tungsten(VI) oxide (102) surface in #14, against: Si by band alignment (HSE06, as a correction to r2SCAN+rVV10) -> HSE06 conduction band offset relative to silicon -2.36 eV, energy barrier for hole transfer from silicon calculated with the HSE06 hybrid functional 4.47 eV, HSE06 limiting injection barrier from Si -2.36 eV